Calculated properties

Q: What does DFT (r2SCAN) give for InAl5NAs5 (space group Pmm2)?
A: The hole conductivity effective mass (directional harmonic mean) is 0.320 m₀, the G_VRH is 46.17 GPa, the E_VRH is 117.0 GPa, the ν_H is 0.267 and the calculated Vickers hardness (empirical relation) is 6.972 GPa.

Task: estimate the MACE-MPA-0 (machine-learned potential) result for ZrFe2In (space group P4/mmm).
Answer: ΔH_f 0.02 eV atom⁻¹

Q: What does rVV10 give for C9Fe3O9Te2 (space group P-1)?
A: The calculated smallest valence-to-conduction band gap at the same k-point is 1.749 eV.

Q: What does PET-OMat-S (machine-learned potential) give for TaRhNi4 (space group F-43m)?
A: The average volume per atom is 12.2 Å³/atom.

Task: estimate the hybrid DFT (HSE06) result for Pb4Ge7C5 (space group Pm) (under an applied pressure of 5 GPa).
Answer: calculated band-gap energy 0.00 eV

Q: What does DFT-PBEsol give for the niobium vanadium oxide Nb3VO10 (space group P1) (under biaxial strain of +1.6% in the (001) plane)?
A: The calculated smallest valence-to-conduction band gap at the same k-point is 2.101 eV.

Q: What does DFT (r2SCAN) give for stannite CdCu2GeSe4 (under biaxial strain of -4.5% in the (100) plane)?
A: The average volume per atom is 22.3 Å³/atom.

Task: estimate the WC result for Ga2In3AsSb4 (space group R3m) (under biaxial strain of +0.5% in the (0001) plane).
Answer: average volume per atom 31.6 Å³/atom

Task: estimate the mBEEF result for the cadmium magnesium selenide CdMg5Se6 (space group P3m1).
Answer: average volume per atom 26.7 Å³/atom

Task: estimate the TASK result for MnPdNiGa intermetallic (space group I-4m2).
Answer: density of states N(E) averaged over approximately E_F ± 0.2 eV 0.340 states/eV per atom, mean Fermi speed 6.471 10⁵ m/s, spin polarization near the Fermi level -5.69 % and largest atomic spin magnetic moment 4.025 μB

Q: What does WC give for the bismuth indium sulfide BiInS3 (space group R3m) (remark: doubtful: it includes the strain energy of another functional's geometry)?
A: The ΔH_f is -0.46 eV atom⁻¹.

Task: estimate the hybrid DFT (HSE06) result for CdSc2SnO6 (space group R3) (remark: doubtful: it includes the strain energy of another functional's geometry).
Answer: ΔH_f -2.60 eV atom⁻¹

Task: estimate the rMS-RPBEl result for Mn2FeSn intermetallic (space group P4/mmm) (remark: doubtful).
Answer: average volume per atom 14.5 Å³/atom

Task: estimate the DFT (r2SCAN) result for CaCrRh2 intermetallic (space group P4/mmm) (remark: doubtful).
Answer: average volume per atom 16.4 Å³/atom

Task: estimate the DFT-PBEsol result for the chromium molybdenum silicide Cr3Mo3Si2 (space group R-3) (under an applied pressure of 7.5 GPa).
Answer: density of states N(E) averaged over approximately E_F ± 0.4 eV 0.590 states/eV per atom

Q: What does DFT (r2SCAN) give for FeLaCN (space group P4/nmm) (under an applied pressure of 5 GPa)?
A: The length of lattice vector a is 3.592 Å, the unit cell dimension c is 7.367 Å, the calculated density is 7.713 g/cm3, the average nearest-neighbor distance ⟨d_NN⟩ is 1.877 Å, the shortest Fe–X distance (X in the first shell) is 2.045 Å and the distance from Fe to its farthest first-shell neighbor is 2.045 Å.

Task: estimate the hybrid DFT (HSE06) result for the magnesium zinc cadmium sulfide Mg4ZnCdS6 (space group C2).
Answer: E_onset (α = 10 μm⁻¹) 4.557 eV, R(589 nm) 17.90 %, n at 589 nm 2.467, k (589 nm) 0.000, n at 193 nm 3.074 and k (193 nm) 1.740

Task: estimate the DFT (r2SCAN) result for Fe5Al3 intermetallic (space group Cmmm) (remark: doubtful: it relaxed to a cell whose proportions differ from the given one's by over 8%).
Answer: ΔH_f -0.16 eV atom⁻¹

Task: estimate the DFT (LDA) result for FePdNi6 intermetallic (space group P4/mmm).
Answer: bulk modulus B_0 246 GPa

Q: What does DFT-PBEsol give for NaTlGeF6 (space group F-43m)?
A: The length of lattice vector a is 8.277 Å, the calculated density is 4.848 g/cm3 and the average nearest-neighbor distance ⟨d_NN⟩ is 2.000 Å.

Task: estimate the rVV10 result for SnH3BrClF (space group Pnma).
Answer: ΔH_f -0.39 eV atom⁻¹

Task: estimate the DFT (r2SCAN) result for CrRu (space group Pm-3m).
Answer: elastic stiffness constant C12 202.1 GPa, elastic stiffness constant C44 116.9 GPa, largest atomic spin magnetic moment 2.610 μB and ν_H 0.376

Task: estimate the DFT (r2SCAN) result for the barium ruthenium oxide Ba2Ru3O8 (space group C2/m) (under biaxial strain of -1.2% in the (001) plane).
Answer: density of states N(E) averaged over approximately E_F ± 0.4 eV 0.618 states/eV per atom, elastic strain energy 1.529 meV atom⁻¹ and average in-plane stress (σ_xx + σ_yy)/2 (tensile > 0) -1.194 GPa

Q: What does WC give for the titanium aluminum oxide Ti2AlO (space group P63/mmc)?
A: The ΔH_f is -1.65 eV atom⁻¹.